DFT results

| formula | symmetry | case | method | remark | density ρ [g/cm^3] | ΔV/V0 vs. the defect-free crystal with equal site count (uncertainty ≥ 0.5 percentage points) [%] |
|---|---|---|---|---|---|---|
| TiSi | Pnma | randomly placed Si vacancies, 12.0 per 100 lattice sites, or 24% of the Si sites | GGA-PBEsol | the lattice partly rebuilt itself on relaxing; a cell changed shape, which a film might not allow; not fully relaxed | 4.18 | -5.4 |